Calculated properties

compound  space group  case  functional  remark  ¹⁷O principal hyperfine coupling constant (smallest in magnitude) [MHz]  ¹⁷O A-tensor eigenvalue of intermediate magnitude [MHz]  principal component of A(¹⁷O) with the largest absolute value [MHz]  core-polarization contribution to the ¹⁷O isotropic hyperfine coupling constant [MHz]
monoclinic HfO2  P21/c  Mg on Hf's site next to Sn on Hf's site, charge -1, spin 1/2, about C1 symmetry, nucleus: O with 1 Hf at 2.17 Å, 1 Mg at 2.17 Å and 1 Sn at 2.21 Å, with the most spin  HSE06  this charge is never the stable one  82.3  84.9  -300  109
monoclinic ZrO2  P21/c  Nb on Zr's site next to interstitial O, charge 0, spin 1/2, about C1 symmetry, nucleus: O with 3 Zr at 2.06 to 2.12 Å, 4.41 Å from the atom with the most spin  HSE06  this charge is never the stable one  -2.28  -2.42  -11.5  2.38
α-Al2O3  R-3c  Pd on Al's site, charge -2, spin 1/2, about C1 symmetry, nucleus: O with 3 Al at 1.78 to 1.89 Å and 1 Pd at 2.07 Å, 2.07 Å from the atom with the most spin  HSE06  -  -28.7  -28.9  -64.0  8.60